Simulation summary

PBEsol ΔSCF on r²SCAN+rVV10 geometries run on chlorinated rutile TiO2(110), with 2.6 terminal Cl and 2.6 bridging Cl per nm², surface Ti atom (bonded to 5 O, and to O of the adsorbate; 2.5 Å below the adsorbate-free surface's top heavy atom) beside intact adsorbed EtOH, coverage 0.87 per nm² (remark: its lab check passed, but had no case like this; the substrate's Ti line converged slowly; less sure, as electrons probably drifted into a level that the hole pulls down; less sure for a transition metal in a compound) finished: Ti 2p3/2 BE shift from the substrate signal = 0.11 eV